Simulation summary

crystal	symmetry	case	method	remark	effective vibrational energy ħΩ of the charge +2 state along the +2/+1 configuration coordinate [meV]	effective vibrational energy ħΩ of the charge +1 state along the +2/+1 configuration coordinate [meV]
wurtzite gallium(III) nitride	P6₃mc, no. 186	Fᵢ-Hᵢ complex, μ_tot(q = +2) = 0 μB, μ_tot(q = +1) = 1 μB	DD-r2SCAN	the same atoms are lower as another defect; it has rearranged away from the named sites; one vibration describes it poorly; such values missed their lab check	47	33